First-principles data

| Compound | Space group | Method | Result |
|---|---|---|---|
| SmRh$_2$Ge$_2$ | I4/mmm, No. 139 | r2SCAN meta-GGA | 4p orbital population per Ge atom (occupied states) 2.8; barycentre of the filled part of the Ge 4p band referenced to the Fermi energy -3.86 eV |
| Sc$_2$GeAs | Cmcm, No. 63 | r2SCAN meta-GGA | 4s orbital population per As atom (occupied states) 1.6; barycentre of the filled part of the As 4s band referenced to the Fermi energy -10.93 eV; 4p orbital population per As atom (occupied states) 4.1; barycentre of the filled part of the As 4p band referenced to the Fermi energy -2.85 eV |
| LaRu$_2$CP | Cmcm, No. 63 | r2SCAN meta-GGA | 5d orbital population per La atom (occupied states) 2.2; 4f orbital population per La atom (occupied states) 0.2; barycentre of the filled part of the La 4f band referenced to the Fermi energy -2.47 eV; 4d orbital population per Ru atom (occupied states) 7.2; barycentre of the filled part of the Ru 4d band referenced to the Fermi energy -3.05 eV; 2p orbital population per C atom (occupied states) 2.9 |
| Ti$_4$GaSnC$_2$ | P-6m2, No. 187 | r2SCAN meta-GGA | 3d orbital population per Ti atom (occupied states) 2.8; barycentre of the filled part of the Ti 3d band referenced to the Fermi energy -2.48 eV; 4s orbital population per Ga atom (occupied states) 1.3; barycentre of the filled part of the Ga 4s band referenced to the Fermi energy -5.92 eV; 4p orbital population per Ga atom (occupied states) 2.3; barycentre of the filled part of the Ga 4p band referenced to the Fermi energy -2.46 eV |
| BaCoPuO5 | C2/c | r²SCAN+U | 5p orbital population per Ba atom (occupied states) 5.9; barycentre of the filled part of the Ba 5p band referenced to the valence band edge E$_v$ -10.96 eV; 3d orbital population per Co atom (occupied states) 7.1; barycentre of the filled part of the Co 3d band referenced to the valence band edge E$_v$ -2.89 eV; 6d orbital population per Pu atom (occupied states) 1.6; barycentre of the filled part of the Pu 6d band referenced to the valence band edge E$_v$ -3.75 eV |
| AgBi$_2$TaO$_6$ | P2$_1$/c, No. 14 | r2SCAN meta-GGA | 5d orbital population per Ta atom (occupied states) 2.3; barycentre of the filled part of the Ta 5d band referenced to the valence band edge E$_v$ -4.32 eV; 2p orbital population per O atom (occupied states) 5.0; barycentre of the filled part of the O 2p band referenced to the valence band edge E$_v$ -3.03 eV |
| Y5PdTe4 | I4/m | r²SCAN+rVV10 | 4d orbital population per Y atom (occupied states) 2.1; barycentre of the filled part of the Y 4d band referenced to the Fermi energy -2.70 eV; 4d orbital population per Pd atom (occupied states) 9.2; barycentre of the filled part of the Pd 4d band referenced to the Fermi energy -3.47 eV; 5s orbital population per Te atom (occupied states) 1.6; barycentre of the filled part of the Te 5s band referenced to the Fermi energy -12.45 eV |
| Y$_4$NiTeSe$_2$ | P2/m, No. 10 | r²SCAN+rVV10 | 5p orbital population per Te atom (occupied states) 4.5; barycentre of the filled part of the Te 5p band referenced to the Fermi energy -4.25 eV; 4p orbital population per Se atom (occupied states) 4.7; barycentre of the filled part of the Se 4p band referenced to the Fermi energy -4.47 eV |
| Ca$_{12}$Al$_{14}$O$_{33}$ | I-4, No. 82 | r2SCAN meta-GGA | 3p orbital population per Al atom (occupied states) 0.7; barycentre of the filled part of the Al 3p band referenced to the valence band edge E$_v$ -4.66 eV; 2p orbital population per O atom (occupied states) 5.3; barycentre of the filled part of the O 2p band referenced to the valence band edge E$_v$ -3.61 eV |
| TaCo$_4$Pd | F-43m, No. 216 | r2SCAN meta-GGA | 5d orbital population per Ta atom (occupied states) 4.1; barycentre of the filled part of the Ta 5d band referenced to the Fermi energy -2.91 eV; 3d orbital population per Co atom (occupied states) 7.7; barycentre of the filled part of the Co 3d band referenced to the Fermi energy -2.98 eV; 4d orbital population per Pd atom (occupied states) 9.2; barycentre of the filled part of the Pd 4d band referenced to the Fermi energy -3.59 eV |
| ZrTiGa$_6$ | P4/mmm, No. 123 | r2SCAN meta-GGA | 4d orbital population per Zr atom (occupied states) 3.3; barycentre of the filled part of the Zr 4d band referenced to the Fermi energy -3.03 eV; 3d orbital population per Ti atom (occupied states) 3.0; barycentre of the filled part of the Ti 3d band referenced to the Fermi energy -2.25 eV; 4s orbital population per Ga atom (occupied states) 1.1; barycentre of the filled part of the Ga 4s band referenced to the Fermi energy -6.93 eV |
| MnSb$_2$O$_6$Te | C2/c, No. 15 | r²SCAN+U | 2p orbital population per O atom (occupied states) 5.0; barycentre of the filled part of the O 2p band referenced to the valence band edge E$_v$ -3.70 eV; 5s orbital population per Te atom (occupied states) 1.4; barycentre of the filled part of the Te 5s band referenced to the valence band edge E$_v$ -8.88 eV; 5p orbital population per Te atom (occupied states) 1.9; barycentre of the filled part of the Te 5p band referenced to the valence band edge E$_v$ -4.82 eV |
| Y$_5$Rh$_2$Ge | I4/mcm, No. 140 | r2SCAN meta-GGA | 4d orbital population per Y atom (occupied states) 2.0; barycentre of the filled part of the Y 4d band referenced to the Fermi energy -1.96 eV; 4d orbital population per Rh atom (occupied states) 8.4; barycentre of the filled part of the Rh 4d band referenced to the Fermi energy -2.60 eV; 4s orbital population per Ge atom (occupied states) 1.4; barycentre of the filled part of the Ge 4s band referenced to the Fermi energy -8.38 eV |
| Mn3In2Cl8 | C2/m | r²SCAN+U+rVV10 | 3d orbital population per Mn atom (occupied states) 5.2; barycentre of the filled part of the Mn 3d band referenced to the valence band edge E$_v$ -3.31 eV; 5s orbital population per In atom (occupied states) 1.9; barycentre of the filled part of the In 5s band referenced to the valence band edge E$_v$ -1.92 eV; 5p orbital population per In atom (occupied states) 0.7; 3p orbital population per Cl atom (occupied states) 5.6 |
| LiSr$_2$CoN$_2$ | P4$_2$/mnm, No. 136 | r2SCAN meta-GGA | 3d orbital population per Co atom (occupied states) 7.6; barycentre of the filled part of the Co 3d band referenced to the valence band edge E$_v$ -1.73 eV; 2p orbital population per N atom (occupied states) 4.7; barycentre of the filled part of the N 2p band referenced to the valence band edge E$_v$ -2.50 eV |
| Ca(VO)2(PO4)2·4H2O | P1 | r²SCAN+U | 2p orbital population per O atom (occupied states) 5.0; barycentre of the filled part of the O 2p band referenced to the valence band edge E$_v$ -4.58 eV |
| HfGeTe | P4/nmm, No. 129 | r2SCAN meta-GGA | 5d orbital population per Hf atom (occupied states) 3.0; 4s orbital population per Ge atom (occupied states) 1.3; barycentre of the filled part of the Ge 4s band referenced to the Fermi energy -8.85 eV; 4p orbital population per Ge atom (occupied states) 2.8; 5s orbital population per Te atom (occupied states) 1.7; barycentre of the filled part of the Te 5s band referenced to the Fermi energy -11.60 eV |
| rhombohedral BiI$_3$ | - | r²SCAN+rVV10 | 6s orbital population per Bi atom (occupied states) 2.0; barycentre of the filled part of the Bi 6s band referenced to the valence band edge E$_v$ -9.98 eV; 6p orbital population per Bi atom (occupied states) 2.3; 5p orbital population per I atom (occupied states) 5.2; barycentre of the filled part of the I 5p band referenced to the valence band edge E$_v$ -1.27 eV |
| C$_{24}$H$_{16}$Br$_4$Cu$_2$FeN$_8$ | P-1, No. 2 | r²SCAN+rVV10 | 2p orbital population per N atom (occupied states) 3.4; barycentre of the filled part of the N 2p band referenced to the valence band edge E$_v$ -5.21 eV; 1s orbital population per H atom (occupied states) 0.6; barycentre of the filled part of the H 1s band referenced to the valence band edge E$_v$ -7.02 eV; 4p orbital population per Br atom (occupied states) 4.9; barycentre of the filled part of the Br 4p band referenced to the valence band edge E$_v$ -3.92 eV |
| Tl2AsOF5 | I4mm | r²SCAN+rVV10 | 6s orbital population per Tl atom (occupied states) 1.9; barycentre of the filled part of the Tl 6s band referenced to the valence band edge E$_v$ -2.57 eV; 6p orbital population per Tl atom (occupied states) 0.4; barycentre of the filled part of the Tl 6p band referenced to the valence band edge E$_v$ -3.83 eV; 4s orbital population per As atom (occupied states) 0.6; barycentre of the filled part of the As 4s band referenced to the valence band edge E$_v$ -10.47 eV |
| CsRe$_3$Se$_4$Br$_2$ | P2$_1$/c, No. 14 | r²SCAN+rVV10 | 4p orbital population per Br atom (occupied states) 5.5; barycentre of the filled part of the Br 4p band referenced to the valence band edge E$_v$ -2.13 eV |
| C$_{13}$H$_{13}$ClN$_2$O | P-1, No. 2 | r²SCAN+rVV10 | 2p orbital population per N atom (occupied states) 3.8; barycentre of the filled part of the N 2p band referenced to the valence band edge E$_v$ -6.29 eV; 3p orbital population per Cl atom (occupied states) 5.7; barycentre of the filled part of the Cl 3p band referenced to the valence band edge E$_v$ -1.50 eV |
| Ca$_2$Mn$_3$O$_8$ | C2/m, No. 12 | r²SCAN+U | 3d orbital population per Mn atom (occupied states) 4.8; barycentre of the filled part of the Mn 3d band referenced to the valence band edge E$_v$ -3.87 eV; 2p orbital population per O atom (occupied states) 5.0; barycentre of the filled part of the O 2p band referenced to the valence band edge E$_v$ -2.65 eV |
| RbAg3S2 | C2/m | r2SCAN meta-GGA | 4p orbital population per Rb atom (occupied states) 6.0; barycentre of the filled part of the Rb 4p band referenced to the valence band edge E$_v$ -11.22 eV; 4d orbital population per Ag atom (occupied states) 9.8; barycentre of the filled part of the Ag 4d band referenced to the valence band edge E$_v$ -3.95 eV; 3p orbital population per S atom (occupied states) 5.0; barycentre of the filled part of the S 3p band referenced to the valence band edge E$_v$ -2.74 eV |
| TlYSi$_2$O$_6$ | C2/c, No. 15 | r2SCAN meta-GGA | 3p orbital population per Si atom (occupied states) 0.9; barycentre of the filled part of the Si 3p band referenced to the valence band edge E$_v$ -4.84 eV; 2p orbital population per O atom (occupied states) 5.1; barycentre of the filled part of the O 2p band referenced to the valence band edge E$_v$ -2.95 eV |
| W3Se2S4 | P3m1 | r²SCAN+rVV10 | 5d orbital population per W atom (occupied states) 4.9; barycentre of the filled part of the W 5d band referenced to the valence band edge E$_v$ -3.65 eV; 4p orbital population per Se atom (occupied states) 4.2; barycentre of the filled part of the Se 4p band referenced to the valence band edge E$_v$ -3.52 eV; 3p orbital population per S atom (occupied states) 4.3; barycentre of the filled part of the S 3p band referenced to the valence band edge E$_v$ -4.26 eV |
| KZn4SbO7 | P63mc | r2SCAN meta-GGA | 5p orbital population per Sb atom (occupied states) 1.0; barycentre of the filled part of the Sb 5p band referenced to the valence band edge E$_v$ -4.88 eV; 2p orbital population per O atom (occupied states) 5.3; barycentre of the filled part of the O 2p band referenced to the valence band edge E$_v$ -2.60 eV |
| LaPt$_2$Al | P6$_3$/mmc, No. 194 | r2SCAN meta-GGA | 5d orbital population per La atom (occupied states) 2.0; barycentre of the filled part of the La 5d band referenced to the Fermi energy -2.92 eV; 4f orbital population per La atom (occupied states) 0.2; barycentre of the filled part of the La 4f band referenced to the Fermi energy -2.38 eV; 5d orbital population per Pt atom (occupied states) 9.0; barycentre of the filled part of the Pt 5d band referenced to the Fermi energy -3.59 eV |
| La$_4$Ni$_2$In$_3$ | P2/m, No. 10 | r2SCAN meta-GGA | 5d orbital population per La atom (occupied states) 2.2; barycentre of the filled part of the La 5d band referenced to the Fermi energy -1.96 eV; 4f orbital population per La atom (occupied states) 0.2; barycentre of the filled part of the La 4f band referenced to the Fermi energy -1.37 eV; 3d orbital population per Ni atom (occupied states) 8.8; barycentre of the filled part of the Ni 3d band referenced to the Fermi energy -2.01 eV |
| CuZn$_2$MnS$_4$ | I-42m, No. 121 | r2SCAN meta-GGA | 3d orbital population per Cu atom (occupied states) 9.6; barycentre of the filled part of the Cu 3d band referenced to the Fermi energy -2.12 eV; 3d orbital population per Zn atom (occupied states) 10; barycentre of the filled part of the Zn 3d band referenced to the Fermi energy -6.75 eV; 3d orbital population per Mn atom (occupied states) 5.3; barycentre of the filled part of the Mn 3d band referenced to the Fermi energy -2.87 eV |
| CH$_3$NH$_3$SnCl$_3$ | Pm, No. 6 | r²SCAN+rVV10 | 5p orbital population per Sn atom (occupied states) 1.2; barycentre of the filled part of the Sn 5p band referenced to the valence band edge E$_v$ -3.69 eV; 2p orbital population per C atom (occupied states) 3.1; barycentre of the filled part of the C 2p band referenced to the valence band edge E$_v$ -6.30 eV; 3p orbital population per Cl atom (occupied states) 5.5; barycentre of the filled part of the Cl 3p band referenced to the valence band edge E$_v$ -3.10 eV |
| Ru$_2$ZrGa | P4/mmm, No. 123 | r2SCAN meta-GGA | 4d orbital population per Ru atom (occupied states) 7.4; barycentre of the filled part of the Ru 4d band referenced to the Fermi energy -2.08 eV; 4d orbital population per Zr atom (occupied states) 2.8; barycentre of the filled part of the Zr 4d band referenced to the Fermi energy -2.54 eV; 4s orbital population per Ga atom (occupied states) 1.1; barycentre of the filled part of the Ga 4s band referenced to the Fermi energy -7.13 eV |